Compound  Space group  Functional  ΔE (vs. R-3c phase) [meV per atom]
TeO3  P6322  SG4  70.40
Lu2Se3  P-3m1  DFT-PBEsol  34.27